Simulation summary

* BaLaAsSe (R3m): MS2 calculated E_g 0.88 eV